compound  system  functional  result
H-terminated Ge(111) (one H per surface Ge atom)  etch step (*Ge)3GeH + CF2(g) → (*Ge)2GeH-CF2-*Ge (CF2 inserting into the Ge-Ge back bond), computational cell spanning 1.25 nm² in the surface plane  r2SCAN+rVV10  Ge-C distance at the transition state (a bond that the reaction forms, shorter of two) 1.99 Å; Ge-C distance at the transition state (a bond that the reaction forms, longer of two) 2.42 Å; TS bond distance of the Ge–Ge bond cleaved in the reaction 2.78 angstrom; lower bound on the imaginary frequency of the transition state 231 cm⁻¹
otherwise H-covered 4H-SiC(000-1) with bilayer steps  reaction GeH4(g) → GeH3* + H* (dissociative adsorption; GeH3 goes to the C atom and H to the Si atom) at an atom of a step's edge and a top atom bonded to it (bare Si and bare C), 2.62 nm² cell  r2SCAN+rVV10  transition-state interatomic distance of the Ge–C bond made in the reaction 2.71 angstrom; transition-state interatomic distance of the H–Si bond made in the reaction 1.69 angstrom; d(Ge–H) at the TS (bond cleaved) 1.72 angstrom; lower bound on the imaginary frequency of the transition state 199 cm⁻¹